When MnW2B2 [Cmmm] is calculated with r²SCAN, the E_f is -0.35 eV/atom.

We ran r2SCAN+U on NiCs2O3 [C2/m] and found that its E_f is -1.18 eV/atom.